DFT results

Calculations on self-trapped holes (a peroxide at charge +2) in amorphous InGaZnO4 (cooled at 270 K/ps) (charge +2, as a peroxide ion, with O bonded to Zn at 1.97 Å, Ga at 1.98 Å, In at 2.47 Å, and O bonded to Ga at 2.02 Å, In at 2.20 Å) with r2SCAN (remark: a learned potential made the glass; the holes would rather be in the valence band) yield a O-O bond length of 1.515 Å, a highest harmonic wavenumber of the defect's atoms, with the host held of 794 cm-1 and a mean Bader charge of that O of -0.70 e.